Simulation summary

When TaS3 in C2/m is calculated with r²SCAN+rVV10, the ρ is 6.02 g cm⁻³, the energy above the lowest-energy combination of other phases is 18 meV atom⁻¹, the E_coh is 5.34 eV/atom and the DOS(EF) is 0.07 per eV per atom. Experimentally, TaS3 (monoclinic, P21/m) has a density of 6.2 g/cm³ (X-ray diffraction). We ran r2SCAN on Cu5HgV2O12 in Pnn2 and found that its ρ is 6.85 g cm⁻³, its energy above the lowest-energy combination of other phases is 95 meV atom⁻¹ and its E_coh is 4.39 eV/atom. We ran r²SCAN+rVV10 on Ba2LaTh2Sb3S2 in I4/mmm and found that its ρ is 6.70 g cm⁻³, its energy above the lowest-energy combination of other phases is 34 meV atom⁻¹, its E_coh is 5.29 eV/atom and its DOS(EF) is 0.39 per eV per atom. We ran r²SCANh on LiMg5Nb5O17(SO4) in #1 (NSP calculation) and found that its ρ is 3.87 g cm⁻³. When BaTi2Al20 in #227 is calculated with r2SCAN, the ρ is 3.20 g cm⁻³, the energy above the lowest-energy combination of other phases is 39 meV atom⁻¹, the E_coh is 3.79 eV/atom and the DOS(EF) is 0.29 per eV per atom. When Sc2C3 in I4/mmm is calculated with r2SCAN, the ρ is 3.63 g cm⁻³, the energy above the lowest-energy combination of other phases is 40 meV atom⁻¹, the E_coh is 6.66 eV/atom and the DOS(EF) is 0.21 per eV per atom. We ran r²SCAN+rVV10 on Ga3BO6 in Pnma and found that its ρ is 5.76 g cm⁻³, its energy above the lowest-energy combination of other phases is 20 meV atom⁻¹ and its E_coh is 5.51 eV/atom. We ran r2SCAN on TiMoGa2Ge2 in #22 and found that its ρ is 7.68 g cm⁻³, its energy above the lowest-energy combination of other phases is 51 meV atom⁻¹, its E_coh is 4.24 eV/atom and its DOS(EF) is 0.38 per eV per atom. We ran r2SCAN on KCuU2V2O12 in Pc and found that its ρ is 4.76 g cm⁻³, its energy above the lowest-energy combination of other phases is 31 meV atom⁻¹ and its E_coh is 5.98 eV/atom. When EuZnIn12Se7S7 in P1 is calculated with r²SCAN+rVV10, the ρ is 4.98 g cm⁻³, the energy above the lowest-energy combination of other phases is 160 meV atom⁻¹ and the E_coh is 3.39 eV/atom. We ran r²SCAN+D4 on Y6AuTe5 in #164 and found that its ρ is 6.63 g cm⁻³, its energy above the lowest-energy combination of other phases is 66 meV atom⁻¹ and its DOS(EF) is 0.52 per eV per atom. We ran r²SCAN+rVV10 on PbBi15Mg8Te32 in #8 and found that its ρ is 6.97 g cm⁻³, its energy above the lowest-energy combination of other phases is 18 meV atom⁻¹, its E_coh is 2.90 eV/atom and its DOS(EF) is 0.13 per eV per atom.